MgPb₂SnTe₃S [Pm]; PET-OMat-S (machine-learned potential) (remark: doubtful: the cell and its end members may not have kept one structure); MgPb₂SnTe₄–MgPb₂SnS₄ mixing energy (P2/m endmembers as reference): 6.965 meV atom⁻¹